First-principles data

1. Na2Li2OSe (R3m, No. 160): DFT (PBEsol) ρ_calc 2.592 g cm⁻³, mean nearest-neighbor separation 2.298 angstrom, cell length a 4.228 angstrom, c-axis length 19.23 angstrom, average nearest-neighbor distance at the 8-coordinate O site 2.399 angstrom
2. K2NaCl3 (I4/mmm), -3% biaxial strain in the (001) plane, other dimensions held: DFT (r2SCAN) calculated minimum direct band gap 5.770 eV
3. Li6O2ClBr (P4/mmm), +1% biaxial strain in the (001) plane: DFT (LDA) (remark: doubtful) direction-averaged hole mass mh (harmonic mean) 1.050 m_e
4. ZrHfPtSe6 (R3, No. 146): rev-vdW-DF2 ρ_calc 7.204 g cm⁻³, mean nearest-neighbor separation 2.602 angstrom, cell length a 6.334 angstrom, c-axis length 18.68 angstrom, average nearest-neighbor distance at the 6-coordinate Hf site 2.666 angstrom
5. Ba2InNbO6 (P4/mmm, No. 123), (001) in-plane biaxial strain of +2%: DFT (PBEsol) (remark: doubtful: the gap is so narrow that the bands may be inverted) direction-averaged hole mass mh (harmonic mean) 0.669 m_e
6. BaCoF4 (Cmc21, No. 36): DFT (PBEsol) maximum site-projected spin moment 2.677 Bohr magnetons; vs observed: ordered moment = 3.4 μB (for Co, 4.7 K)
7. CdGa2O4 (R3m, No. 160): MACE-MPA-0 (machine-learned potential) (remark: doubtful: the cell is unstable against strain in DFT) C44 24.36 GPa, VRH Poisson's ratio 0.357, vL (polycrystal) 5.280 km s⁻¹, aggregate shear-wave velocity VS 2.490 km s⁻¹, θD from the mean sound velocity 359.5 K
8. AlB7N8 (Pmm2, No. 25), external pressure of 3 GPa: HSE06@PBE calculated minimum direct band gap 3.826 eV
9. rhombohedral Cr2Se3 (R-3), +1.2% biaxial strain in the (0001) plane: WC (remark: doubtful) average DOS within approximately ±0.2 eV of the Fermi level 0.182 states/eV per atom, spin polarization near the Fermi level 96.58 %
10. PbAl2HfO6 (P-3m1, No. 164): SevenNet-l3i5 (machine-learned potential) arithmetic mean of the Voigt and Reuss shear moduli 53.14 GPa, VRH Young's modulus 142.2 GPa, C11 179.4 GPa, C12 107.0 GPa, C13 127.0 GPa, C33 286.0 GPa
11. ScPb2NbO6 (P4/mmm): optB86b-vdW (remark: doubtful) conduction-band effective mass 0.43 m_e
12. NiPt (P2, No. 3): LAK net magnetization 0.64 μ_B/atom; vs observed: NiPt (disordered, Fm-3m): saturation moment per atom = 0.25 μB (disordered, vibrating sample magnetometer)